Simulation summary

CuI (P3m1) by r2SCAN+rVV10 -> enthalpy of formation -0.2 eV per atom [observed: CuI (F-43m): formation enthalpy = -67.8 kJ/mol (298.15 K)]
Rh7B2 (C2/m, no. 12) by DFT-r2SCAN -> enthalpy of formation -0.2 eV per atom
Tl4PbTe3 (R-3m, no. 166) by r2SCAN+rVV10 -> enthalpy of formation -0.4 eV per atom
LaPd2Ge2 (I4/mmm, no. 139) by DFT-r2SCAN -> enthalpy of formation -0.9 eV per atom
perovskite LaYO3 by DFT-PBE -> enthalpy of formation -3.5 eV per atom
Hg3Te2I2 (Pmmn, no. 59), spin-unpolarized by r2SCAN+rVV10 -> enthalpy of formation -0.3 eV per atom
CsCu2AuTe2 (C2/m, no. 12) by r2SCAN+rVV10 -> enthalpy of formation -0.4 eV per atom
RbSb4O6I (P6/mmm, no. 191) by DFT-HSE06 -> enthalpy of formation -1.3 eV per atom